Calculated properties

r2SCAN+rVV10 gives the etch step *Zr + *OH + HF(g) + HF(g) → *Zr-F + HF(g) + H2O(g) (HF turning OH into H2O, with a second HF as the proton's relay) on monoclinic-phase ZrO<sub>2</sub>(-111) after hydroxylation, with 2.3 nm⁻² terminal OH, 2.3 nm⁻² bridging OH and 2.3 nm⁻² H<sub>2</sub>O (1.33 nm² surface cell) (remark: the saddle covers only a later part of the step) a Zr-F distance at the transition state (a bond that the reaction forms) of 2.64 Å, a F-H distance at the transition state (a bond that the reaction forms) of 1.02 Å, a O-H distance at the transition state (a bond that the reaction forms) of 0.98 Å, a transition-state F-H bond length, shorter of the two bonds broken of 1.33 Å, a transition-state F-H bond length, longer of the two bonds broken of 1.81 Å and a scissile O–Zr bond length in the transition structure of 2.45 Å.